First-principles data

When V_C near SiO2/4H-SiC on the polar (0001) and (000-1) faces (3.8 Å into the 4H-SiC from interface 1, the Si face, (0001), of 4H-SiC against SiO2, at a site bonded to 4 Si, Fermi level at the VBM of 4H-SiC, against graphite) is calculated with HISS (remark: one site in one model; not checked against measurements), the ΔHf (q = +2) is 1.56 eV, the ΔHf (q = +1) is 3.29 eV, the ΔHf (q = 0) is 5.24 eV, the ΔHf (q = -1) is 8.27 eV and the ΔHf (q = -2) is 11.30 eV.

When the N_O–Sc_Hf center in monoclinic HfO2 (charge state +1, 3-fold coordinated O site, C1 symmetry) is calculated with r²SCAN, the d(N–O) at the defect is 1.403 Å and the total spin magnetic moment is 1 Bohr magnetons.

When a surface Mo atom (bonded to H, O and 10 Mo; 1.2 Å below the adsorbate-free surface's top heavy atom; one of 2 alike) beside reacted SiHMe3 (split into C3H9Si (on O) and H (on Mo)) on p(2×1)-O/Mo(110) (0.5 ML, threefold hollow) (at a coverage of 0.89/nm²) is calculated with r2SCAN+rVV10 (remark: other products may be lower), the bond distance R(Mo–H) is 2.03 Å, the bond distance R(Mo–O) is 2.25 Å, the length of the shortest molybdenum–molybdenum bond is 2.57 Å and the longest Mo–Mo bond is 3.23 Å.

When the Mg_Al–H_i center in alpha-Al2O3 (charge -1, spin 1/2, about C3 symmetry, nucleus: Al with 6 O at 1.88 to 1.97 Å and 1 H at 1.91 Å, 1.91 Å from the atom with the most spin) is calculated with HSE06 (remark: this charge is never the stable one), the quadrupole coupling constant CQ(²⁷Al) is 0.91 MHz, the asymmetry of the EFG tensor is 0.00, the spin density integrated over the atom's Voronoi cell is 0.004 electrons, the local s-channel spin population (PAW-sphere projection) is -0.003 electrons and the integrated d spin density inside the atomic PAW sphere is 0.006 electrons.

We ran r2SCAN ΔSCF on r2SCAN+rVV10 geometries on a C atom (bonded to H, 2 C and W; one of 10 alike) of gaseous bis(cyclopentadienyl)dihydridotungsten (WCp2H2) (single molecule in vacuum) (remark: its lab check passed, but lacked some of these elements) and found that its EB(C 1s) (E_vac = 0, calibrated to one experimental line) is 290.18 eV, its C 1s binding energy shift relative to C bonded to 4 H in gas-phase CH4 is -0.66 eV, its ΔBE_initial(C 1s) vs. C bonded to 4 H in CH4(g) is 1.01 eV and its C 1s BE shift due to final-state effects, referenced to C with 4 bonded H neighbors in CH4 vapor is -1.67 eV.

We ran rev-vdW-DF2 on the TS geometry for migration of atomic boron into Rh(111) (B coverage 1.8 × 10¹⁴ cm⁻², lowest-energy adsorption site ↔ lowest-energy subsurface site no deeper than 2.15 Å) and found that its maximum host-atom displacement is 1.11 Å and its elastic strain energy stored in the host lattice is 1.94 eV.

When the reaction O-H* + RuCp2 → O-Ru(C5H5)* + CpH (RuCp2 = bis(cyclopentadienyl)ruthenium) at a full inhibitor layer of (dimethylamino)trimethylsilane (bound by SiMe3(NMe2) + H* → SiC3H9* + C2H7N; 0.7 per nm²) on methylated amorphous SiO2 (a model of SiOCH), with 2.8 Si-CH3 and 1.4 OH per nm² (1.45 nm² cell, gas at 10 Pa) is calculated with transition-state theory on rev-vdW-DF2//r2SCAN+rVV10 (remark: not checked against measurements; one patch of a glass that a learned potential made; the slab may have a lower form; with estimated vibrations), the kB T² d ln k/dT for the reaction from the adsorbed state at 250 °C is 2.35 eV, the log10[k(250 °C)/s⁻¹] for the adsorbed precursor state reacting is -10.6, the log kb (base 10, backward reaction, s⁻¹) at 250 °C is 6.9, the Arrhenius activation energy for desorption of the gaseous product at 250 °C is 1.35 eV, the 250 °C desorption rate constant of the gaseous product, as log10(k/s⁻¹) is 5.5 and the log10 of the reactive sticking coefficient at 250 °C is -24.0.

When the reaction TiBr4 → TiBr3* + Br* (opening one of the surface's Si-Si bonds) on Si(100)-(2×1), with one H on each dimer atom (1.18 nm² cell) is calculated with optB88-vdW//r2SCAN+rVV10 (remark: r2SCAN+rVV10 missed its lab check on barriers), the reaction barrier from the adsorbed state is 1.34 eV and the apparent barrier (transition state vs. separated reactants) is 0.82 eV.

When an In atom (bonded to 4 O; 3.70 Å from the defect) at an O vacancy holding one H (charge +1; as H on metal; the missing O was bonded to 2 In and 1 Ga; nearest metals Ga at 1.9 Å, In at 2.1 Å, In at 2.7 Å, In at 3.5 Å and In at 3.6 Å) in amorphous InGaZnO4 is calculated with LAK on r2SCAN geometries (remark: such values missed their lab check, which had only other elements; a learned potential made the glass), the C_Q(¹¹⁵In) is -138 MHz.

When gaseous AlCl(hfac) (name: chloro(hexafluoroacetylacetonato)aluminium) is calculated with ωB97M-V//ωB97X-D3(BJ) (remark: not checked against measurements; a ground state's spin is unsure), the EA (adiabatic) is 1.71 eV.

When the gas-phase dissociative ionization e⁻ + Rh(allyl)(CO)3 → Rh(CO)3 + allyl⁺ + 2 e⁻ is calculated with B2GP-PLYP-D3(BJ)//ωB97X-D3(BJ) (remark: not checked against measurements), the thermodynamic energy threshold E_thr at 0 K is 10.62 eV.

We ran PBEsol on the point defect v_Ti in C54 TiSi2 (Fddd, No. 70) (remark: not checked against measurements) and found that its relaxation volume is -3.5 Å^3, its strain derivative of the formation energy under tensile biaxial strain in the (001) plane is 71 meV/% and its dE_f/dε (uniaxial stress ∥ [100], tensile ε > 0) is 48 meV/%.